Computed values

CsCl-type CsBr (space group Pm-3m), electrons by r2SCAN with spin–orbit coupling → thermopower at 900 K for a doping level of 1e+18 cm⁻³ -654 uV/K, thermopower at 900 K for a doping level of 1e+19 cm⁻³ -456 uV/K, thermopower at 900 K for a doping level of 1e+20 cm⁻³ -262 uV/K, thermopower at 900 K for a doping level of 1e+21 cm⁻³ -103 uV/K